Simulation summary

Formula & Case & Theory & Remark & Result \\
\hline
amorphous HfO$_{2}$ with 6.7 OH/nm² & reaction C4H11O3Si* + H* → C4H10 + H2O3Si* at a full inhibitor layer of butyltrihydroxysilane (bound by Si(nBu)(OH)3 + OH* → SiC4H11O3* + H2O; 4.2 per nm²), lateral cell area: 1.19 nm² & transition-state theory on ωB97M-V//r2SCAN+rVV10 & r2SCAN+rVV10 missed its lab check on layers' densities and losses; a higher saddle may lie on the way; one patch of a glass that a learned potential made; other bonds change too; the loss may only thin the layer; with estimated vibrations & log10(r$_{net}$ / s⁻¹) per site at 150 °C, competing reactions neglected -24.6; log10(r$_{net}$ / s⁻¹) per site at 250 °C, competing reactions neglected -17.4; log10(r$_{net}$ / s⁻¹) per site at 350 °C, competing reactions neglected -12.5; log10(r$_{net}$ / s⁻¹) per site at 450 °C, competing reactions neglected -8.9 \\
bare Cu(111) & reaction [C6H3N3]H* + RuO4 → [C6H3N3]ORuO2(OH)* at a full inhibitor layer of benzotriazole (bound by benzotriazole → C6H4N3* + ½ H2; 4.7 per nm²), 1.48 nm² cell, gas at 10 Pa & transition-state theory on optB88-vdW//r2SCAN+rVV10 & not checked against measurements; from a constrained structure, not a true saddle; the adsorbed precursor is ionized, so this holds only at about one per cell; with estimated vibrations & log10(r$_{net}$ / s⁻¹) per site at 150 °C, competing reactions neglected -1.0; log10(r$_{net}$ / s⁻¹) per site at 250 °C, competing reactions neglected -0.8; log10(r$_{net}$ / s⁻¹) per site at 350 °C, competing reactions neglected -0.7 \\
pristine TiN(100) & trimethylindium adsorbed on a full inhibitor layer of aniline (bound by aniline → C6H6N* + ½ H2; 4.5 per nm²), lateral cell area: 1.78 nm² & transition-state theory on rev-vdW-DF2//r2SCAN+rVV10 & not checked against measurements; with estimated vibrations & log10 of the molecular desorption rate constant in s⁻¹ at 150 °C 12.4 \\
Si-OH/Ge-H-terminated Si$_{0.5}$Ge$_{0.5}$(100), every dimer having OH on its Si and H on its Ge, on alternate sides of the row & MoF6 adsorbed, lateral cell area: 1.22 nm² & HSE06-D3(BJ)//r2SCAN+rVV10 & not checked against measurements; an electron probably moves on adsorption; its electronic state is in doubt; one random arrangement of the alloy & molecular adsorption energy (negative if bound) -1.07 eV \\
amorphous MoO3 with 4.1 OH per nm² (a model of molybdenum's native oxide), carrying the product of O-H* + Ru(EtCp)(NC4H4) → O-Ru(EtCp)* + pyrrole & reaction Ru(EtCp)* + H2 → RuH(EtCp)* + H* (with that H on an atom that held the fragment), lateral cell area: 1.46 nm² & HSE06-D3(BJ)//r2SCAN+rVV10 & not checked against measurements; one patch of a glass that a learned potential made; the precursor's own reaction is doubtful & reaction energy to the adsorbed products, relative to the separated reactants -0.73 eV \\
amorphous Al$_{2}$O$_{3}$ with 7.2 OH/nm² & GaCl3 adsorbed on a full inhibitor layer of aniline (bound by aniline + OH* → C6H6N* + H2O; 4.5 per nm²), less one molecule per cell,, lateral cell area 1.11 nm², under 10 Pa of gas & transition-state theory on r2SCAN+rVV10 & not checked against measurements; it binds more strongly between the inhibitors; one patch of a glass that a learned potential made; rates may be too high at low temperature; the slab has a lower form; with estimated vibrations & lg θ$_{eq}$ for molecular adsorption at 250 °C, with no reactions considered -2.0 \\
clean Ru(0001) surface & reaction C12H28NSi* → CH2* + C11H26NSi* at a full inhibitor layer of (dimethylamino)dimethyl(octyl)silane (bound by SiMe2(nOct)(NMe2) → SiC12H28N* + ½ H2; 1.9 per nm²), lateral cell area: 1.57 nm² & rev-vdW-DF2//r2SCAN+rVV10 & r2SCAN+rVV10 missed its lab check on layers' densities and losses; some of the layer's molecules broke further as it was packed; the products may lie far above their lowest places; the reference surface relaxed to a lower form & reaction energy ΔE, products in the adsorbed state 0.10 eV \\
non-crystalline Si$_{3}$N$_{4}$ with 4.3 surface NH$_{2}$ and 4.3 surface NH per square nanometer & reaction C2H2N3* + H2O → triazole + OH* at a full inhibitor layer of 1,2,4-triazole (bound by triazole + NH2* → C2H2N3* + NH3; 3.4 per nm²), lateral cell area 1.16 nm², under 10 Pa of gas & transition-state theory on rev-vdW-DF2//r2SCAN+rVV10 & r2SCAN+rVV10 missed its lab check on layers' densities and losses; its edge-sharing tetrahedra may be unusually reactive; one patch of a glass that a learned potential made; the slab has a lower form & Arrhenius desorption energy E$_{des}$ of the gaseous product, T = 250 °C 0.87 eV; log10 of the desorption rate constant of the gaseous product in s⁻¹ at 250 °C 8.4 \\